Crystal  Symmetry  Functional  Shortest bond length from Ag to its first coordination sphere [Å]  Longest Ag bond length in the first coordination shell [Å]
Ag2SiS3  Cc  r2SCAN meta-GGA  2.510  2.640
Ba2Cu3AgO4  C2/m  r2SCAN meta-GGA  2.094  2.094